When the Co<sub>Mg</sub> defect in B1 magnesium monoxide (charge q = 0, 2S = 3, n<sub>def</sub> = 1×10²⁰ cm⁻³) is calculated with HSE06 (partly with r2SCAN force constants) + T-matrix and Boltzmann transport (remark: the same calculation in r2SCAN missed its lab check; leaves out scattering by the defect's spin or reorientation), the mean defect scattering rate of 2 THz phonons is 0.27 ns⁻¹, the mean defect scattering rate of 3 THz phonons is 2.0 ns⁻¹, the mean defect scattering rate of 4 THz phonons is 12 ns⁻¹, the mean defect scattering rate of 6 THz phonons is 130 ns⁻¹, the mean defect scattering rate of 8 THz phonons is 47 ns⁻¹ and the mean defect scattering rate of 12 THz phonons is 43 ns⁻¹.
When an ordered alloy with Mg on 1 of 16 Si sites in Si (space group Fd-3m) (neutral Si15Mg cell of symmetry F-43m, in shear on (111) along [11-2], other stresses relaxed) is calculated with r²SCAN, the ΔV/V<sub>0</sub> at shear strain γ = 1.4% is 0.0 %, the ΔV/V<sub>0</sub> at shear strain γ = 3.5% is 0.0 %, the ΔV/V<sub>0</sub> at shear strain γ = 7% is -0.1 %, the ΔV/V<sub>0</sub> at shear strain γ = 10.5% is -0.4 %, the ΔV/V<sub>0</sub> at shear strain γ = 14% is -0.7 % and the ΔV/V<sub>0</sub> at shear strain γ = 17.5% is -1.2 %.
When the Sb<sub>Si</sub> defect in zincblende carborundum (1×10²⁰ cm⁻³ of defects in the +1 charge state, neglecting phonon-carrier scattering) is calculated with PBEsol (partly with r2SCAN force constants) + T-matrix and Boltzmann transport (remark: the same calculation in r2SCAN missed its lab check on dopants that give free carriers; the defect's scattering is probably a little low; from a small supercell, whose images affect the defect strongly), the mean phonon-defect scattering rate τ⁻¹ at 2 THz from the force-constant perturbation V<sub>K</sub> alone is 0.014 ns⁻¹, the mean phonon-defect scattering rate τ⁻¹ at 3 THz from the force-constant perturbation V<sub>K</sub> alone is 0.11 ns⁻¹, the mean phonon-defect scattering rate τ⁻¹ at 4 THz from the force-constant perturbation V<sub>K</sub> alone is 0.52 ns⁻¹, the mean phonon-defect scattering rate τ⁻¹ at 6 THz from the force-constant perturbation V<sub>K</sub> alone is 5.6 ns⁻¹, the mean phonon-defect scattering rate τ⁻¹ at 8 THz from the force-constant perturbation V<sub>K</sub> alone is 37 ns⁻¹ and the mean phonon-defect scattering rate τ⁻¹ at 12 THz from the force-constant perturbation V<sub>K</sub> alone is 11 ns⁻¹.
We ran r2SCAN+rVV10 on the reaction OH* + BuSH → SBu* + H2O (BuSH = butanethiol) on a-SiO<sub>2</sub> with a surface OH coverage of 4.1 per nm² (surface cell area 1.45 nm²) (remark: one patch of a glass that a learned potential made; the slab has a lower form) and found that its newly formed Si-S bond length in the product is 2.12 Å.
We ran rev-vdW-DF2 on r2SCAN+rVV10 geometries on the reaction Mg-O + H2O → Mg-OH + H-O of one molecule with one Mg-O bond in amorphous CaMgSi<sub>2</sub>O<sub>6</sub> network (at one 1.97 Å bond picked as typical, with the attacked Mg bonded to 6 O, and the leaving O to 1 Si, 1 Mg and 1 Ca at angles of 101° and 129° to the bond) (remark: barely checked against measurements; a learned potential made the glass; other bonds change too; probably about 0.2 eV too low, to judge by coupled cluster on molecules; the search is unsure in glasses with a metal; includes the molecule's move from another atom, where it may react more easily; the attacked bond doesn't fully break) and found that its activation barrier ΔE‡ referenced to the molecule's most stable precursor state at the bond is 1.26 eV.
We ran r²SCAN on an O atom (bonded to 2 In and 1 Zn; 2.60 Å from the defect) at an O vacancy (charge +2; the missing O was bonded to 4 In; nearest metals In at 2.2 Å, In at 2.4 Å, In at 2.4 Å, In at 2.4 Å and Zn at 3.6 Å) in amorphous In-Ga-Zn oxide (In:Ga:Zn = 5:1:3) (remark: such values missed their lab check; a learned potential made the glass) and found that its ¹⁷O NMR quadrupolar coupling parameter C_Q is 4.99 MHz and its asymmetry parameter η of the electric field gradient tensor is 0.67.
We ran optB88-vdW//r2SCAN+rVV10 on the reaction Hf(NEtMe)4 → HfC12H32N4(H)* (in which the surface's O-H bond parts, with what it took from the surface in brackets; Hf(NEtMe)4 = tetrakis(ethylmethylamido)hafnium) on amorphous Al2O3 with 7.2 OH per nm² (2.22 nm² cell) (remark: not checked against measurements; one patch of a glass that a learned potential made; the slab has a lower form) and found that its reaction energy from the separated reactants to the adsorbed products is -2.61 eV.
When the reaction InFBr<sub>2</sub>(g) + e⁻ → InFBr⁻(g) + Br(g) is calculated with r2SCAN-D4//ωB97X-D3(BJ) (remark: not checked against measurements), the thermochemical threshold at 0 K is -0.02 eV.
We ran LAK on r2SCAN geometries on an O atom (neighbours Ga at 1.86 Å (which has 4 O), Zn at 1.92 Å (4 O), In at 2.22 Å (4 O); 2.57 Å from the defect) at an O vacancy holding one H (charge 0; as H on metal; the missing O was bonded to 2 In and 2 Zn; nearest metals Zn at 1.7 Å, Zn at 1.7 Å, In at 2.7 Å, Ga at 3.0 Å and In at 3.2 Å) in InGaZnO<sub>4</sub> quenched into the amorphous state at 270 K ps⁻¹ (remark: a learned potential made the glass; the structure isn't a minimum in HSE06; it may ionize in a larger cell; this form is never the stable one in HSE06) and found that its site-projected s spin magnetisation (PAW sphere) is 0.007 electrons and its l = 1 projected spin population in the atom's PAW augmentation sphere is 0.069 electrons.
When interstitial F at the 1/2⟨110⟩ edge dislocation in Ni (space group Fm-3m) (Burgers vector 1/2⟨110⟩, line along ⟨112⟩, glide plane (111), one defect per 8.7 Å of line) is calculated with RPBE (remark: the same calculation in r2SCAN missed its lab check), the defect–dislocation binding energy, positive for attraction is 1.53 eV.
We ran r²SCAN on an O atom (bonded to 2 In and 2 Zn; 3.74 Å from the defect) at an O vacancy (charge +2; the missing O was bonded to 4 In; nearest metals In at 1.8 Å, In at 2.3 Å, In at 2.7 Å, In at 2.7 Å and In at 3.4 Å) in amorphous oxide of In and Zn in the atomic ratio 1:1 (remark: such values missed their lab check; a learned potential made the glass; the structure isn't a minimum in HSE06; includes a lasting rearrangement of the glass; the sign means little, as η is near 1) and found that its ¹⁷O NMR quadrupolar coupling parameter C_Q is 3.81 MHz and its asymmetry parameter η of the electric field gradient tensor is 0.94.
We ran ωB97X-D3(BJ) on gaseous CoHCl2⁺ (quartet, rearranged, cation of: dichlorohydridocobalt) and found that its ZPE is 0.270 eV.
When the Al<sub>Ge</sub> defect in alpha-quartz germanium(IV) oxide (space group P3<sub>1</sub>21, No. 152) is calculated with DD-RSH-CAM (remark: this method missed its lab check on levels), the zero-phonon line energy E<sub>ZPL</sub> for capture of an electron by the defect with charge 0 is 5.17 eV, the Franck–Condon shift for electron capture at charge 0 is 1.70 eV, the mean phonon energy of the q → q − 1 electron-capture transition with q = 0 is 69 meV, the HR factor S, lower limit (e⁻ capture, charge state 0) is 24.5, the classical barrier for nonradiative electron capture in the 0 charge state is 1.76 eV and the photoluminescence peak energy for radiative recombination of a conduction-band electron with the defect in charge state 0 is 3.47 eV.
We ran r²SCAN on the Sb<sub>Al</sub> defect in CuAu-I Ga<sub>0.5</sub>Al<sub>0.5</sub>As (ordered alloy) and found that its antimony Bader net charge at a total defect charge of +2 is 0.60 e, its antimony Bader net charge at a total defect charge of +1 is 0.60 e and its antimony Bader net charge at a total defect charge of 0 is 0.60 e.
We ran rev-vdW-DF2 with spin-orbit coupling on a 4-layer stack of GaS in AbbA BccB CaaC AbbA stacking (registry given bottom first, anions in caps) (remark: not checked against measurements) and found that its CBM weight on layer 1 from the bottom is 23 %, its CBM weight on layer 2 from the bottom is 33 %, its CBM weight on layer 3 from the bottom is 28 % and its CBM weight on layer 4 from the bottom is 16 %.
We ran ωB97M-V/SMD//B3LYP-D4 on the aqueous cleavage of the Ga-O bond of Ga(OH)2(H2O)-OSi(OH)3 (a cluster model of a silicate of Ga) by water (hydrolytic cleavage in neat water with 3 additional explicit waters) (remark: this method missed its lab check; includes the metal's uptake of water; the metal may hold too few waters; forms with a further bridge, which can be much lower, were left out) and found that its ΔG(separated reactants → reactant complex) at 25 °C is -16.1 kJ/mol and its G(product complex) − G(separated reactants) at 25 °C is 4.2 kJ/mol.